DFT results

Formula; Space group; System; Method; Remark; Net spin on the atom (in its Voronoi cell) [electrons]
4H-SiC; P6_3mc, No. 186; vanadium atom occupying a Si lattice site next to a P atom occupying a C lattice site, 4H polytype, charge 0, spin 1, on the quasi-cubic site of C and the quasi-cubic site of Si, about C3v symmetry, nucleus: Si with 4 C at 1.84 to 1.90 Å, 3.17 Å from the atom with the most spin, mean of 6 alike; r2SCAN on HSE06 geometries; -; 0.007
HfO2; Pca21; C on O's site next to Si on Hf's site, charge +1, spin 1/2, on the O site with 4 Hf at a mean 2.18 Å, about C1 symmetry, nucleus: Hf with 6 O at 1.99 to 2.28 Å and 1 C at 2.35 Å, 2.35 Å from the atom with the most spin; DD-PBE0 on HSE06 geometries; the electron may be partly the host's own; -0.002
diamond cubic Si; Fd-3m; Se on Si's site next to interstitial H, charge 0, spin 1/2, about C3v symmetry, nucleus: Si with 4 Si at 2.35 to 2.36 Å, 3.76 Å from the atom with the most spin, mean of 6 alike; DD-PBE0 on HSE06 geometries; the cell is far too small for this state; 0.014
cubic GaP; -; S–S defect pair (SP–SP), charge +1, spin 1/2, about C2v symmetry, nucleus: P with 4 Ga at 2.35 to 2.36 Å, 9.75 Å from the atom with the most spin, mean of 2 alike; DD-PBE0 on HSE06 geometries; this charge is never the stable one; 0.007